Cd2SeS [I-42d] by r2SCAN and r2SCAN+rVV10 (remark: signs depend on the cell's orientation) → r$_{41}$^el 2.51 pm/V, r$_{63}$^el 2.52 pm/V
NbCoSn [F$\bar{4}$3m, no. 216], mobile holes (h⁺) by r2SCAN+SOC (remark: The undoped crystal's own electrons and holes change the coefficient by 10 μV/K or more up to 10¹⁹ per cm³ at 900 K, and the second set's often at heavier doping and lower temperature too. Those values hang on the gap, and on giving electrons and holes the same relaxation time. HSE06 gives these bands a gap of 1.41 eV) → peak τ-scaled power factor σS²/τ at 300 K 59 ×10¹⁰ W/(m K² s), peak τ-scaled power factor σS²/τ at 600 K 120 ×10¹⁰ W/(m K² s), peak τ-scaled power factor σS²/τ at 900 K 160 ×10¹⁰ W/(m K² s)
BeZnSi2P4 [I-4], electrons by r2SCAN+SOC → peak τ-scaled power factor σS²/τ at 300 K 13 ×10¹⁰ W/(m K² s), peak τ-scaled power factor σS²/τ at 600 K 35 ×10¹⁰ W/(m K² s), peak τ-scaled power factor σS²/τ at 900 K 63 ×10¹⁰ W/(m K² s)
LaSiP$_3$ [P2$_1$/c, no. 14] by r2SCAN meta-GGA → mean La on-site force constant 105 N/m, mean Si on-site force constant 241 N/m, mean P on-site force constant 165 N/m
AgGaTeS [Cc, no. 9], at T = 300 K by r2SCAN+rVV10 → lattice thermal conductivity 0.90 W/m·K, κ$_L$ (isotopically pure) 0.90 W/m·K, phonon thermal conductivity κ$_{ph}$ in grains of size 100 nm 0.68 W/m·K, phonon thermal diffusivity D$_{ph}$ 0.58 mm²/s, isochoric heat capacity Cv 1.54 MJ/(m³ K), heat-capacity-weighted anharmonic linewidth (% of frequency) 3.6
Hf2FePtBi2 [I-42d], at 600 K by r2SCAN meta-GGA → wavenumber below which modes carry 50% of the heat in a polycrystal with 100 nm grains 54 cm⁻¹, wavenumber below which modes carry 90% of the heat in a polycrystal with 100 nm grains 117 cm⁻¹
Bi$_3$W$_2$SbO$_{12}$ [P1, no. 1], mobile holes (h⁺) by HSE06+SOC → Seebeck coefficient at 600 K and a carrier concentration of 1e+18 cm⁻³ 718 μV/K, Seebeck coefficient at 600 K and a carrier concentration of 1e+19 cm⁻³ 520 μV/K, Seebeck coefficient at 600 K and a carrier concentration of 1e+20 cm⁻³ 321 μV/K, Seebeck coefficient at 600 K and a carrier concentration of 1e+21 cm⁻³ 123 μV/K
ZnGeAsP [Cc] by r2SCAN+SOC → thermopower S (undoped, best-conducting direction, 600 K) -386 μV/K, thermopower S (undoped, best-conducting direction, 900 K) -217 μV/K, thermoelectric power of the undoped crystal along its second-best conducting axis at 600 K -321 μV/K, thermoelectric power of the undoped crystal along its second-best conducting axis at 900 K -194 μV/K, S (undoped, third-best conducting axis, 600 K) -161 μV/K, S (undoped, third-best conducting axis, 900 K) -146 μV/K